With DFT (LDA), we obtain for HfTe2 in P-3m1 (remark: without LO-TO splitting) a highest-frequency Γ mode without LO–TO splitting of 186 1/cm.

Calculations on YHfC2 in R-3m with DFT-PBEsol yield a Debye temperature from elastic wave velocities of 501.1 K.

Calculations on Ag in Fm-3m with DFT-PBEsol yield a mean density of states in a window of roughly ±0.2 eV centred on E_F of 0.263 states/eV per atom, a ⟨v_F⟩ of 14.19 10⁵ m/s, a G_VRH of 35.01 GPa, a VRH Young's modulus of 95.69 GPa, a C11 of 144.3 GPa and a C12 of 107.2 GPa. When it is measured, the shear modulus is 28 GPa (fcc), the Young's modulus is 83 GPa (fcc), the C11 is 123 GPa and the C12 is 93 GPa (cubic, single crystal, 298 K, adiabatic).

With DFT-r2SCAN, we obtain for CoZn5O6 in Cm (remark: not the ground state) a V/N of 11.8 A^3/atom.

With MACE-MPA-0 (machine-learned potential), we obtain for HgBiO2 in C2/m (remark: doubtful: it includes the strain energy of another functional's geometry) a ΔE_f of -0.88 eV per atom.

Calculations on Ge2Ga2S5 in P-3m1 with rev-vdW-DF2 yield a theoretical density of 4.260 g/cc, an average nearest-neighbor distance of 2.524 Å, a cell parameter a of 3.659 Å, a unit-cell parameter c of 14.96 Å and a mean first-shell distance at the S site of 2.598 Å.

With mBJ, we obtain for Ge2CO2 in I-4m2 (-2% biaxial strain in the (001) plane) a calculated direct gap E_g,dir of 3.222 eV.

Calculations on BaFe2As4 in Fddd with DFT-PBE yield a ΔE_f of -0.39 eV per atom.

Calculations on Ga4Al2P3As3 in P3m1 with DFT-PBE yield an orientationally averaged effective hole mass (harmonic average) of 0.199 m_e, a G_VRH of 43.91 GPa, a VRH Young's modulus of 109.1 GPa, a C11 of 135.1 GPa and a C12 of 44.93 GPa.

With DFT (LDA), we obtain for zinc blende GaAs a calculated band gap of 0.45 eV. In experiments on it, the band gap is 1.42 eV (sphalerite, 298 K).

Calculations on a 2D sheet of ordered W0.5Mo0.5O3 (+0.75% biaxial strain in its plane) with DFT (LDA) (remark: doubtful) yield a CBM depth below vacuum of 7.45 eV.

Calculations on SnSi2C3 in I-4m2 (+2.4% biaxial strain in the (001) plane) with DFT (LDA) yield an orientationally averaged effective hole mass (harmonic average) of 0.469 m_e, a strain energy of 14.81 meV atom⁻¹ and an average in-plane stress (tensile positive) of 8.273 GPa.